Simulation summary

We ran HSE06 hybrid DFT on a Si atom (bonded to 3 O at 1.62 to 1.63 Å and 1 Si at 2.55 Å; 1.3 Å from the defect's centre; 5.3 Å into the amorphous SiO2 from the other interface) at an O vacancy (charge 0; 5.5 Å into the amorphous SiO2 from the interface) in a stack of SiO2 on Si(110) (remark: one small model of the interface) and found that its intrinsic-atomic-orbital (IAO) charge of Si (ground state) is 1.43 e.
When a Si atom (bonded to 1 H at 1.46 Å, 2 O at 1.63 to 1.64 Å and 1 C at 1.88 Å; 1.7 Å from the defect's centre; 0.7 Å into the amorphous SiO2 from the interface) at an O vacancy (charge +2; 1.7 Å into the amorphous SiO2 from the interface) in a stack of SiO$_2$ film on (11$\bar{2}$0)-oriented 4H-SiC is calculated with HSE06 hybrid DFT (remark: one small model of the interface; a bond of the stack has broken), the intrinsic-atomic-orbital (IAO) charge of Si (ground state) is 1.36 e.